orthorhombic La2RuGe3 (Fmmm) by DFT-r2SCAN → absorption of a small sphere in water (400 to 700 nm) 14 μm²/μm³, absorption of a small sphere in water (700 to 1350 nm) 5.9 μm²/μm³
tetragonal Sc5NiAu4 (P4/mmm) by DFT-r2SCAN → absorption of a small sphere in water (400 to 700 nm) 25 μm²/μm³, absorption of a small sphere in water (700 to 1350 nm) 9.7 μm²/μm³
Ca2LaS3 (Immm) by DFT-r2SCAN → absorption of a small sphere in water (400 to 700 nm) 6.7 μm²/μm³, absorption of a small sphere in water (700 to 1350 nm) 29 μm²/μm³
tetragonal Y2MgRh4Si3 (P-4m2) by DFT-r2SCAN → absorption of a small sphere in water (400 to 700 nm) 19 μm²/μm³, absorption of a small sphere in water (700 to 1350 nm) 5.6 μm²/μm³
tetragonal Rh4Cu3Sb (I4/mmm) by DFT-r2SCAN → absorption of a small sphere in water (400 to 700 nm) 15 μm²/μm³, absorption of a small sphere in water (700 to 1350 nm) 5.7 μm²/μm³
SrMg3Pt2 (C2/m) by DFT-r2SCAN → absorption of a small sphere in water (400 to 700 nm) 28 μm²/μm³, absorption of a small sphere in water (700 to 1350 nm) 4.8 μm²/μm³
orthorhombic Hf3RuGa3 (Cmcm) by DFT-r2SCAN → absorption of a small sphere in water (400 to 700 nm) 17 μm²/μm³, absorption of a small sphere in water (700 to 1350 nm) 5.7 μm²/μm³
cubic LuNi4Sn (F-43m) by DFT-r2SCAN → absorption of a small sphere in water (400 to 700 nm) 14 μm²/μm³, absorption of a small sphere in water (700 to 1350 nm) 6.4 μm²/μm³
orthorhombic Zr2TaAl (Pmmm) by DFT-r2SCAN → absorption of a small sphere in water (400 to 700 nm) 13 μm²/μm³, absorption of a small sphere in water (700 to 1350 nm) 4.5 μm²/μm³
hexagonal SrPd3Zn2 (P6/mmm) by DFT-r2SCAN → absorption of a small sphere in water (400 to 700 nm) 21 μm²/μm³, absorption of a small sphere in water (700 to 1350 nm) 4.0 μm²/μm³
Sr2Pt4BiAs3 (P-4m2) by DFT-r2SCAN → absorption of a small sphere in water (400 to 700 nm) 23 μm²/μm³, absorption of a small sphere in water (700 to 1350 nm) 6.9 μm²/μm³
Pd3Al7 (Im-3m) by DFT-r2SCAN → absorption of a small sphere in water (400 to 700 nm) 12 μm²/μm³, absorption of a small sphere in water (700 to 1350 nm) 5.7 μm²/μm³
Sc4CON2 (I4/mmm) by DFT-r2SCAN → absorption of a small sphere in water (400 to 700 nm) 11 μm²/μm³, absorption of a small sphere in water (700 to 1350 nm) 4.2 μm²/μm³
tetragonal ScNi2Cu (I4/mmm) by DFT-r2SCAN → absorption of a small sphere in water (400 to 700 nm) 16 μm²/μm³, absorption of a small sphere in water (700 to 1350 nm) 3.6 μm²/μm³
tetragonal IrPdAl2 (P4/mmm) by DFT-r2SCAN → absorption of a small sphere in water (400 to 700 nm) 26 μm²/μm³, absorption of a small sphere in water (700 to 1350 nm) 6.1 μm²/μm³
orthorhombic Ca5YMg6 (Immm) by DFT-r2SCAN → absorption of a small sphere in water (400 to 700 nm) 31 μm²/μm³, absorption of a small sphere in water (700 to 1350 nm) 8.2 μm²/μm³
cubic Sr2AgSn (Fm-3m) by DFT-r2SCAN → absorption of a small sphere in water (400 to 700 nm) 19 μm²/μm³, absorption of a small sphere in water (700 to 1350 nm) 7.8 μm²/μm³
monoclinic Sc2ZrTiN4 (P2/m) by DFT-r2SCAN → absorption of a small sphere in water (400 to 700 nm) 30 μm²/μm³, absorption of a small sphere in water (700 to 1350 nm) 12 μm²/μm³
hexagonal BaPdSb (P63/mmc) by r2SCAN+rVV10 → absorption of a small sphere in water (400 to 700 nm) 31 μm²/μm³, absorption of a small sphere in water (700 to 1350 nm) 7.3 μm²/μm³
V4CP2N (P-3m1) by DFT-r2SCAN → absorption of a small sphere in water (400 to 700 nm) 13 μm²/μm³, absorption of a small sphere in water (700 to 1350 nm) 5.3 μm²/μm³
HP-LaPdSn by DFT-r2SCAN → absorption of a small sphere in water (400 to 700 nm) 15 μm²/μm³, absorption of a small sphere in water (700 to 1350 nm) 4.0 μm²/μm³
Zr3CTe (Cmcm) by DFT-r2SCAN → absorption of a small sphere in water (400 to 700 nm) 18 μm²/μm³, absorption of a small sphere in water (700 to 1350 nm) 5.4 μm²/μm³
orthorhombic Sm2Ru3Ge5 (Ibam) by DFT-r2SCAN → absorption of a small sphere in water (400 to 700 nm) 11 μm²/μm³, absorption of a small sphere in water (700 to 1350 nm) 5.1 μm²/μm³
rhombohedral Ca3Pd2Cu7 (R-3m) by DFT-r2SCAN → absorption of a small sphere in water (400 to 700 nm) 26 μm²/μm³, absorption of a small sphere in water (700 to 1350 nm) 5.1 μm²/μm³